Simulation summary

CH2CHCH2 adsorbed on CO-precovered Ir(211) with 7.3 CO per nm², surface cell area 1.09 nm² by RPBE//rev-vdW-DF2 (remark: the same calculation in rev-vdW-DF2 missed its lab check on clean surfaces; the layer rearranges into a higher form than its reference, and a lower one may exist; the layer has a lower arrangement that the search missed) -> formation energy (against CH4(g) and H2(g)) 3.25 eV, change in adsorption energy from the clean surface (positive if weaker) 1.38 eV
amorphous In-Ga-O with In:Ga = 1:5, O atom (neighbours Ga at 1.78 Å (which has 4 O), Ga at 1.85 Å (5 O), Ga at 2.03 Å (5 O)), quenched structure 3, no defects by r²SCAN ΔSCF (remark: not checked against measurements; a learned potential made the glass) -> core-level O 1s binding-energy shift (relative to its element's mean in the defect-free film) 0.21 eV
bare Cu2O(111), C atom (in C5HF6O2; bonded to O and 2 C; one of 2 alike) of reacted hexafluoroacetylacetone (enol) (split into C5HF6O2 (on Cu) and H (on O)), coverage 0.81 per nm² by r²SCAN+rVV10 (remark: another termination may be more stable; the surface is metastable, as it has a lower form; includes a rearrangement of the slab; other products may be lower) -> bond length C-O 1.26 Å, shortest bond length C-C 1.40 Å, longest bond length C-C 1.54 Å, height above the adsorbate-free surface's top heavy atom 2.0 Å
reaction Sc(acac)3* → Sc(acac)2* + acac* on Al/Sc-terminated Al3Sc(111) precovered with 4.9 CH3 per nm², 2.03 nm² cell, acac: acetylacetonate by RPBE//rev-vdW-DF2 (remark: DFT didn't follow the whole path) -> energy of the transition state relative to the gas-phase reactant 3.68 eV
CH3CH2OH* → CH2CH2OH* + H* on Ru(0001) with 1.9 chd per nm², 1.59 nm² cell, chd: 1,3-cyclohexadiene by RPBE//rev-vdW-DF2 (remark: not checked against measurements) -> reaction energy (each species adsorbed separately) 0.28 eV
hydrolysis of the Si–N bond in the silicon nitride cluster model SiF3-N(SiH3)2 by water in aqueous solution, no further explicit solvent waters, etchant at 1 M, associative alternative path, not the lowest located by PBE0-D3(BJ)/SMD//B3LYP-D4 (remark: this method missed its lab check; ωB97M-V's Si-N barriers are far below those from measured etch rates) -> Gibbs energy barrier at 25 °C (largest rise from the reactants or any minimum reached first) 107.6 kJ/mol
amorphous In-Zn oxide (In:Zn = 1:2), Zn atom (with a share of the trapped electrons; neighbours O at 2.09, 2.10 and 2.12 Å; nearest metal Zn at 2.61 Å; 1.65 Å from the defect) at an O vacancy holding one H (charge -1; as H on metal; the missing O was bonded to 4 Zn; nearest metals Zn at 1.6 Å, Zn at 1.6 Å, Zn at 1.8 Å, Zn at 2.1 Å and Zn at 3.3 Å) by r²SCAN (remark: a learned potential made the glass; it may ionize in a larger cell; metals trap two of the electrons, and in HSE06 such forms are almost never as stable as charge +1) -> gain of s electrons in the atom's sphere (relative to the same atom without the defect) 0.05
a free-standing (112) film of 8 cation layers cut from tetragonal (P42/nmc) Hf0.5Zr0.5O2, indexed on a 3.6 × 3.6 × 5.2 Å cell, Hf and Zr in alternate planes, with 1 HCl taken up on each face per 37 Å² cell by one-shot HSE06 on r²SCAN+rVV10 orbitals and geometries (remark: not checked against measurements; it may have no barrier to the lower form; sensitive to the arrangement of H; only metastable; the k-mesh can miss a band edge) -> ionisation energy (face with the higher vacuum level) 9.19 eV, ionisation energy (face with the lower vacuum level) 9.05 eV, electron affinity (face with the higher vacuum level) 3.52 eV, electron affinity (face with the lower vacuum level) 3.38 eV, calculated band gap (counting any surface states) 5.67 eV